{"formula": "In7Bi", "sg": "Fm-3m", "xc": "DFT-r2SCAN", "formation energy relative to the convex hull [meV atom⁻¹]": 67}
{"formula": "Ba4Zn3Ga2", "sg": "C2/m", "xc": "DFT-r2SCAN", "formation energy relative to the convex hull [meV atom⁻¹]": 76, "cohesive energy of the solid [eV per atom]": 2.29, "total DOS at the Fermi energy [per eV per atom]": 0.59, "Sommerfeld parameter γ from the bare DOS at E_F [mJ/(mol K²)]": 12.60, "density [g/cm³]": 5.21}